CaGe2S2 (space group P-3m1) was studied in r2SCAN meta-GGA, where its crystal density equals 3.40 g/cc, its ΔE vs. competing phases equals 34 meV atom⁻¹, its cohesive energy Ec equals 4.24 eV/atom and its electronic density of states at the Fermi level N(EF) equals 0.01 per eV per atom.
BaB2C2 (space group I4/mcm) was studied in r2SCAN meta-GGA, where its crystal density equals 4.57 g/cc, its ΔE vs. competing phases equals 28 meV atom⁻¹ and its cohesive energy Ec equals 6.23 eV/atom.
When Sr4Ga(CN2)N3 (monoclinic) is measured, the density is 4.532 g/cm³ (150 K, calculated from X-ray cell). Sr4Ga(CN2)N3 (space group P21/c) was studied in r2SCAN meta-GGA, where its crystal density equals 4.52 g/cc, its ΔE vs. competing phases equals -12 meV atom⁻¹ and its cohesive energy Ec equals 4.66 eV/atom.
Within rev-vdW-DF2, AcBiOS₂ (space group C2/m) is found to have a crystal density of 7.10 g/cc and a ΔE vs. competing phases of -7 meV atom⁻¹.
Na3VO2F4 (space group P1) (no spin) was studied in r2SCAN+rVV10, where its crystal density equals 3.13 g/cc and its cohesive energy Ec equals 4.54 eV/atom.
Within r2SCAN+rVV10, Ca3Mg2Cu2As4 (space group P-3m1) is found to have a crystal density of 4.28 g/cc, a ΔE vs. competing phases of 11 meV atom⁻¹ and a cohesive energy Ec of 3.82 eV/atom.
AgCl₆Cs₂Y (space group Fm3̄m) was studied in vdW-DF-cx, where its crystal density equals 3.75 g/cc.
Within r2SCAN+rVV10, AsIrZr (space group Pnma) is found to have a crystal density of 12.03 g/cc, a ΔE vs. competing phases of 43 meV atom⁻¹, a cohesive energy Ec of 6.55 eV/atom and an electronic density of states at the Fermi level N(EF) of 0.13 per eV per atom.
RuRhSb2 (space group P21) was studied in r2SCAN meta-GGA, where its crystal density equals 10.31 g/cc, its ΔE vs. competing phases equals 294 meV atom⁻¹, its cohesive energy Ec equals 4.29 eV/atom and its electronic density of states at the Fermi level N(EF) equals 0.82 per eV per atom.
CoH₆MgNa (space group F4̄3m) was studied in r2SCAN meta-GGA, where its crystal density equals 2.26 g/cc, its ΔE vs. competing phases equals 156 meV atom⁻¹ and its cohesive energy Ec equals 2.53 eV/atom.
Within r2SCAN meta-GGA, OPb₄Se₃ (space group Pmmn) is found to have a crystal density of 7.99 g/cc, a ΔE vs. competing phases of 50 meV atom⁻¹ and a cohesive energy Ec of 3.48 eV/atom.
Within r2SCAN meta-GGA, GaP₃Si (space group Pnma) is found to have a crystal density of 3.15 g/cc, a ΔE vs. competing phases of 74 meV atom⁻¹, a cohesive energy Ec of 3.76 eV/atom and an electronic density of states at the Fermi level N(EF) of 0.07 per eV per atom.